Simulation summary

MgSnTe₂ [R3̄m] by HSE06 with spin-orbit coupling -> narrowing of HSE06's band gap by spin-orbit coupling 0.00 eV
MgZn3Po4 [P-43m] by HSE06 with spin-orbit coupling -> narrowing of HSE06's band gap by spin-orbit coupling 0.80 eV
GaGe2Bi [I-42d] by HSE06 with spin-orbit coupling -> narrowing of HSE06's band gap by spin-orbit coupling 0.00 eV
CaAgBi2 [P4/nmm] by HSE06 with spin-orbit coupling -> narrowing of HSE06's band gap by spin-orbit coupling 0.00 eV
MgPtTe [F4̄3m] by HSE06 with spin-orbit coupling -> narrowing of HSE06's band gap by spin-orbit coupling 0.00 eV
ordered In₀.₁₂₅Al₀.₈₇₅Sb [C2] by HSE06 with spin-orbit coupling -> narrowing of HSE06's band gap by spin-orbit coupling 0.23 eV
Bi₈S₃ [R3̄m] by HSE06 with spin-orbit coupling -> narrowing of HSE06's band gap by spin-orbit coupling 0.00 eV
BiPdO₂ [P2₁/m] by HSE06 with spin-orbit coupling -> narrowing of HSE06's band gap by spin-orbit coupling 0.00 eV
LiBiS₂ [I4₁/amd] by HSE06 with spin-orbit coupling -> narrowing of HSE06's band gap by spin-orbit coupling 0.97 eV
Sr₂Cd₂Bi₃ [C2/m] by HSE06 with spin-orbit coupling -> narrowing of HSE06's band gap by spin-orbit coupling 0.09 eV
B₅C₆N₅ [P6̄m2] by HSE06 with spin-orbit coupling -> narrowing of HSE06's band gap by spin-orbit coupling 0.00 eV
AgIn5Se4S4 [F-43m] by HSE06 with spin-orbit coupling -> narrowing of HSE06's band gap by spin-orbit coupling 0.00 eV
SrCdGe [Pnma] by HSE06 with spin-orbit coupling -> narrowing of HSE06's band gap by spin-orbit coupling 0.00 eV